DFT results

S4 Se2 W3 (space group Cm, monoclinic), freestanding sheet, thickness 1 layer by rev-vdW-DF2 -> mean nearest-neighbour distance 2.442 Å, distance between the outermost atomic planes 3.326 Å, unit-cell parameter a 3.212 Å, b 16.67 Å
Hf2N2O (space group C2/m), (100) surface, 11.1 Å film by DFT-PBEsol -> mean nearest-neighbour distance 2.074 Å, film thickness (nucleus to nucleus) 9.735 Å, shortest interatomic contact 1.954 Å
WCrSi4 (space group C2/m), (100) surface, 15.3 Å film by DFT-PBEsol (remark: doubtful) -> mean nearest-neighbour distance 2.496 Å, film thickness (nucleus to nucleus) 13.88 Å, shortest interatomic contact 2.445 Å
GeBiSbTe4 (space group R3m), sheet, 2 layers by rev-vdW-DF2 -> mean nearest-neighbour distance 3.005 Å, distance between the outermost atomic planes 25.14 Å, mean layer spacing 13.97 Å
matlockite-type BaFI (space group P4/nmm), (100) surface, 6.9 Å film by DFT-PBEsol -> mean nearest-neighbour distance 2.883 Å, film thickness (nucleus to nucleus) 4.935 Å, shortest interatomic contact 2.529 Å
(1 0 0) MnP-type palladium monogermanide surface, d_slab = 11.4 Å by DFT-PBEsol -> mean nearest-neighbour distance 2.487 Å, film thickness (nucleus to nucleus) 10.52 Å, shortest interatomic contact 2.449 Å
(1 1 0) zinc-blende gallium antimonide surface, d_slab = 17.1 Å by DFT (LDA) -> mean nearest-neighbour distance 2.615 Å, film thickness (nucleus to nucleus) 15.54 Å, shortest interatomic contact 2.598 Å
(0001) delta-Pd2Al3 surface, d_slab = 5.2 Å by DFT-PBE -> mean nearest-neighbour distance 2.570 Å, film thickness (nucleus to nucleus) 3.360 Å, shortest interatomic contact 2.557 Å
(11-20) Hf2 Lu1 Zr1 surface (space group P-6m2, hexagonal), d_slab = 8.1 Å by DFT-PBEsol -> mean nearest-neighbour distance 3.028 Å, film thickness (nucleus to nucleus) 6.805 Å, shortest interatomic contact 2.949 Å
(11-20) C1 Sc2 Se1 surface (space group P3m1, trigonal), d_slab = 3.8 Å by DFT-PBE -> mean nearest-neighbour distance 2.358 Å, film thickness (nucleus to nucleus) 2.217 Å, shortest interatomic contact 2.221 Å
(1 0 0) iron diarsenide surface (space group Pnnm, orthorhombic), d_slab = 13.1 Å by DFT (r2SCAN) -> mean nearest-neighbour distance 2.317 Å, film thickness (nucleus to nucleus) 12.43 Å, shortest interatomic contact 2.254 Å
(10-10) vanadium aluminum carbide MAX phase surface, d_slab = 10.1 Å by DFT-PBE -> mean nearest-neighbour distance 2.168 Å, film thickness (nucleus to nucleus) 9.107 Å, shortest interatomic contact 1.951 Å
(11-20) Cd3 Mg1 Te4 surface (space group R3m, rhombohedral), d_slab = 4.6 Å by DFT-PBEsol -> mean nearest-neighbour distance 2.732 Å, film thickness (nucleus to nucleus) 2.813 Å, shortest interatomic contact 2.719 Å
(0 1 0) Al1 In1 N6 Sc4 surface (space group C2/m, monoclinic), d_slab = 4.7 Å by DFT (r2SCAN) -> mean nearest-neighbour distance 2.130 Å, film thickness (nucleus to nucleus) 2.965 Å, shortest interatomic contact 2.088 Å
lanthanum monoselenide, slab cut parallel to the (110) plane, thickness ≈ 8 Å, Lu substituted for the outermost La by DFT-PBEsol -> mean nearest-neighbour distance 2.840 Å, distance between the outermost atomic planes 6.343 Å, distance from a substituent to the closest unsubstituted atom of the slab 2.679 Å
(0 1 0) Pt2Mo-type VNi2 surface, d_slab = 8.8 Å by DFT-PBEsol -> mean nearest-neighbour distance 2.459 Å, film thickness (nucleus to nucleus) 7.041 Å, shortest interatomic contact 2.427 Å
(1 0 0) Co1 Ge1 Ni1 Si1 surface (space group P21, monoclinic), d_slab = 4.6 Å by DFT-PBE -> mean nearest-neighbour distance 2.286 Å, film thickness (nucleus to nucleus) 2.694 Å, shortest interatomic contact 2.278 Å
(11-20) Au1 Ge2 Sb1 Te5 surface (space group P3m1, trigonal), d_slab = 4.2 Å by DFT-PBE -> mean nearest-neighbour distance 2.722 Å, film thickness (nucleus to nucleus) 2.308 Å, shortest interatomic contact 2.674 Å
In4 S2 Se1 Te1 (space group Pm, monoclinic), freestanding sheet, number of layers: 2 by r2SCAN+D3(BJ) -> mean nearest-neighbour distance 2.613 Å, distance between the outermost atomic planes 13.93 Å, mean layer spacing 8.496 Å
BaNiS2 (space group P4/nmm), (100) surface, 8.8 Å film by DFT-PBE -> mean nearest-neighbour distance 2.462 Å, film thickness (nucleus to nucleus) 6.748 Å, shortest interatomic contact 2.221 Å
Ga2 In2 S3 Te1 (space group Cm, monoclinic), freestanding sheet, number of layers: 2 by PBE+D3(BJ) -> mean nearest-neighbour distance 2.460 Å, distance between the outermost atomic planes 14.10 Å, mean layer spacing 8.332 Å
(0 0 1) orthorhombic indium monosulfide surface (space group Pnnm, orthorhombic), d_slab = 5.9 Å by DFT-PBEsol -> mean nearest-neighbour distance 2.430 Å, film thickness (nucleus to nucleus) 4.135 Å, shortest interatomic contact 2.356 Å
MnGaGe (space group P4/nmm), (100) surface, 3.9 Å film by DFT-PBE -> mean nearest-neighbour distance 2.520 Å, film thickness (nucleus to nucleus) 2.685 Å, shortest interatomic contact 2.504 Å
(1 0 0) orthorhombic copper germanium selenide surface, d_slab = 4.0 Å by DFT-PBEsol -> mean nearest-neighbour distance 2.317 Å, film thickness (nucleus to nucleus) 2.568 Å, shortest interatomic contact 2.309 Å